A Tc-on-In substitution (Tc_In) in bixbyite In₂O₃ (Ia3̄) (charge +1, spin 3/2, on the In site with 6 O at a mean 2.18 Å, about S6 symmetry, nucleus: In with 6 O at 2.12 to 2.22 Å, 3.84 Å from the atom with the most spin, mean of 6 alike) was studied in HSE06, where its quadrupole coupling eQVzz/h of ¹¹⁵In equals -122 MHz, its field-gradient asymmetry η equals 0.55, its net spin on the atom (in its Voronoi cell) equals 0.002 electrons, its net s spin on the atom (in its PAW sphere) equals 0.002 electrons and its net p spin on the atom (in its PAW sphere) equals 0.001 electrons.